{"compound": "monoclinic BiSbTe₃", "space_group": "P2/m", "system": "Hf-on-Sb substitution (HfSb), alloy with ordered site occupancies", "method": "DD-RSH-CAM", "distance from the Hf atom to its nearest neighbour, Te (charge +1) [Å]": 2.91, "displacement of the Hf atom from the lattice site (charge +1) [Å]": 0.17}